Calculated properties

O7 Ti2 Tl2 (#227) by r2SCAN meta-GGA → density ρ 7.87 g/cm^3, energy above the lowest-energy combination of other phases 85 meV/atom, cohesive energy 5.13 eV/atom
Cu1 F6 Li3 (#206) by r²SCAN+U → density ρ 3.33 g/cm^3, energy above the lowest-energy combination of other phases 13 meV/atom
SrBe4O5 (C2) by r2SCAN meta-GGA → density ρ 3.53 g/cm^3, energy above the lowest-energy combination of other phases 26 meV/atom, cohesive energy 6.08 eV/atom
Ag3ZrO4 (C2/m) by r2SCAN meta-GGA → density ρ 6.33 g/cm^3, energy above the lowest-energy combination of other phases 70 meV/atom, cohesive energy 4.62 eV/atom
B4 Cd1 Ti3 Tl1 (#160) by r2SCAN meta-GGA → density ρ 7.46 g/cm^3, cohesive energy 5.38 eV/atom, N(E_F) 0.308 per eV per atom
Pb3HfO8 (P2) by r²SCAN+rVV10 → density ρ 9.77 g/cm^3, energy above the lowest-energy combination of other phases 22 meV/atom, cohesive energy 4.95 eV/atom
B1 Co4 I1 La3 Si3 (#44) by r2SCAN meta-GGA → density ρ 6.20 g/cm^3, energy above the lowest-energy combination of other phases 57 meV/atom, cohesive energy 5.04 eV/atom, N(E_F) 0.44 per eV per atom
B1 Ni3 Zn2 (#213) by r2SCAN meta-GGA → density ρ 8.40 g/cm^3, energy above the lowest-energy combination of other phases 30 meV/atom, cohesive energy 4.10 eV/atom, N(E_F) 0.39 per eV per atom